Simulation summary

Compound & Space group & Case & Method & Remark & E$_{f}$ [eV atom⁻¹] \\
\hline
Sr2Pd2Zn3 & C2/m & - & HSE & doubtful: it includes the strain energy of another functional's geometry & -0.57 \\
tetragonal Zn₄SSeTe₂ & I4̄2m & - & DFT-LDA & - & -0.41 \\
WMoS3Te & Pm & - & r2SCAN+rVV10 & doubtful: it includes the strain energy of another functional's geometry & -0.77 \\
monoclinic CaY$_{3}$Bi$_{4}$ & P2/c & - & HSE & doubtful: it includes the strain energy of another functional's geometry & -1.04 \\
Cd3HgS4 & Pm & - & MS0 & doubtful: it includes the strain energy of another functional's geometry & -0.53 \\
tetragonal K$_{2}$MnCl$_{4}$Br$_{2}$ & I4/mmm & - & HSE & - & -1.43 \\
monoclinic InBiS & C2/m & - & vdW-DF-cx & doubtful: it includes the strain energy of another functional's geometry & -0.33 \\
TiNbNi2 & Imma & - & GGA-PBEsol & - & -0.28 \\
monoclinic TaRuSi & P2$_{1}$/m & - & r2SCAN+SOC & doubtful: it includes the strain energy of another functional's geometry & -0.68 \\
monoclinic CdGeBr$_{4}$ & C2/m & ultrathin sheet, 1-layer slab & SevenNet-0 (machine-learned potential) & doubtful: it includes the strain energy of another functional's geometry & -0.85 \\
tetragonal Ba$_{4}$AgZn & P4/mmm & - & rMS-RPBEl & doubtful: it includes the strain energy of another functional's geometry & -0.13 \\
tetragonal GeScGaTe$_{4}$ & I-4 & - & MS1 & - & -0.40 \\